First-principles data

Q: What does TASK give for carbon on the oxygen site with added hydrogen near the interface of a-Al₂O₃ on a-InGaZn₄O₇ (a-Al₂O₃ side of interface 1, d = 0.3 Å) (remark: one site in one model; includes a wider rearrangement of the stack; the same calculation in HSE06 missed its lab check)?
A: The +3/+1 CTL referenced to the VBM of amorphous InGaZn₄O₇ is 1.30 eV.

Task: estimate the HISS result for extra O atom at an interstitial site near the amorphous HfO₂/amorphous InGaZn₄O₇ interface (site in a-InGaZn₄O₇ at 1.0 Å from interface no. 2, bound to 2 O in the +2 state and to 2 Hf plus 1 Zn in the -2 state) (remark: one site in one model; a metastable level in HSE06; the same calculation in HSE06 missed its lab check).
Answer: +2/+1 CTL referenced to the VBM of amorphous InGaZn₄O₇ 1.89 eV